r2SCAN+SOC run on A15 Ta3Au, Sn on the Au site, 1 in 16 finished: near-Fermi-level density of states (DOS, window half-width ≈ 0.4 eV) = 0.994 states/eV per atom
r2SCAN meta-GGA run on Zr4Co7Ge6 in Im-3m finished: a-axis length = 7.826 Å
SOGGA run on trigonal ordered PtS0.25Se1.75 in P3m1, trigonal, Br on the Se site (site 1 of 7), 1 in 21 finished: near-Fermi-level density of states (DOS, window half-width ≈ 0.4 eV) = 0.296 states/eV per atom
PET-OMAD-S (machine-learned potential) run on triclinic Ge15C in P1, triclinic, neutral Ge-site vacancy (site 3 of 15), 32-atom cell, Ge-rich finished: formation enthalpy = 1.74 eV